{"compound": "amorphous InGaZnO₄ generated with a cooling rate of 270 K/ps", "system": "O atom (bonded to 1 In and 2 Ga; 3.27 Å from the defect) at an O vacancy (charge 0; the missing O was bonded to 2 In and 2 Zn; nearest metals Zn at 1.5 Å, Zn at 1.9 Å, In at 1.9 Å, In at 2.4 Å and Ga at 3.5 Å)", "method": "r2SCAN", "remark": "such values missed their lab check; a learned potential made the glass", "¹⁷O quadrupole coupling constant (C_Q) [MHz]": 4.23, "EFG asymmetry parameter η": 0.29}